Simulation summary

compound  space group  functional  result
HfAuZn$_{2}$  F$\bar{4}$3m, cubic  r2SCAN  mean Bader basin volume (Hf) 13.9 Å³; mean Bader basin volume (Au) 23.1 Å³; mean Bader basin volume (Zn) 14.8 Å³
SrIrPdSi$_{2}$  I$\bar{4}$m2, tetragonal  r2SCAN  mean Bader basin volume (Sr) 16.9 Å³; mean Bader basin volume (Ir) 23.6 Å³; mean Bader basin volume (Pd) 19.1 Å³; mean Bader basin volume (Si) 15.5 Å³
ordered Ga$_{0.5}$Al$_{0.5}$Sb  R3m, rhombohedral  r2SCAN+rVV10  mean Bader basin volume (Ga) 20.7 Å³; mean Bader basin volume (Al) 10.1 Å³; mean Bader basin volume (Sb) 42.3 Å³
CaIn3Ga  C2/m  r2SCAN  mean Bader basin volume (Ca) 15.5 Å³; mean Bader basin volume (In) 28.5 Å³; mean Bader basin volume (Ga) 24.1 Å³
K$_{3}$Hg$_{2}$PaSe$_{6}$  C2/m, monoclinic  r2SCAN+rVV10  mean Bader basin volume (K) 21.7 Å³; mean Bader basin volume (Hg) 25.7 Å³; mean Bader basin volume (Pa) 20.3 Å³; mean Bader basin volume (Se) 36.2 Å³
Na$_{2}$Al$_{2}$O(BO$_{3}$)$_{2}$  P$\bar{3}$1c, trigonal  r2SCAN  mean Bader basin volume (Na) 9.1 Å³; mean Bader basin volume (Al) 3.5 Å³; mean Bader basin volume (B) 1.6 Å³; mean Bader basin volume (O) 17.8 Å³
C$_{20}$H$_{8}$F$_{12}$N$_{2}$O$_{8}$Ru$_{2}$  P$\bar{1}$, triclinic  r2SCAN+rVV10  mean Bader basin volume (N) 13.4 Å³; mean Bader basin volume (H) 6.0 Å³; mean Bader basin volume (Ru) 13.4 Å³; mean Bader basin volume (C) 7.7 Å³; mean Bader basin volume (O) 14.8 Å³; mean Bader basin volume (F) 15.2 Å³
YVFe$_{4}$  F$\bar{4}$3m, cubic  r2SCAN  mean Bader basin volume (Y) 14.0 Å³; mean Bader basin volume (V) 14.1 Å³; mean Bader basin volume (Fe) 15.2 Å³
C2H3N5O2  P21/c  r2SCAN+rVV10  mean Bader basin volume (C) 7.3 Å³; mean Bader basin volume (H) 6.0 Å³; mean Bader basin volume (O) 15.8 Å³; mean Bader basin volume (N) 11.0 Å³
Ho$_{2}$Pd$_{2}$In  P4/mbm, tetragonal  r2SCAN  mean Bader basin volume (Ho) 16.3 Å³; mean Bader basin volume (Pd) 23.9 Å³; mean Bader basin volume (In) 26.8 Å³
Fr3ScO3  C2/m  r2SCAN+rVV10  mean Bader basin volume (Fr) 37.5 Å³; mean Bader basin volume (Sc) 10.2 Å³; mean Bader basin volume (O) 19.6 Å³
SrMg2Cu2  C2/m  r2SCAN  mean Bader basin volume (Sr) 21.5 Å³; mean Bader basin volume (Mg) 15.7 Å³; mean Bader basin volume (Cu) 31.0 Å³
thiospinel FeSc$_{2}$S$_{4}$  -  r2SCAN  mean Bader basin volume (Fe) 13.8 Å³; mean Bader basin volume (Sc) 10.0 Å³; mean Bader basin volume (S) 27.7 Å³
FeNi$_{3}$Rh$_{2}$  C2/m, monoclinic  r2SCAN  mean Bader basin volume (Fe) 10.3 Å³; mean Bader basin volume (Ni) 11.1 Å³; mean Bader basin volume (Rh) 14.6 Å³
CuIrF$_{6}$  C2/c, monoclinic  r2SCAN+U  mean Bader basin volume (Cu) 8.9 Å³; mean Bader basin volume (Ir) 11.9 Å³; mean Bader basin volume (F) 12.7 Å³
Pu$_{2}$N$_{2}$Te  I4/mmm, tetragonal  r2SCAN  mean Bader basin volume (Pu) 18.6 Å³; mean Bader basin volume (N) 12.0 Å³; mean Bader basin volume (Te) 36.0 Å³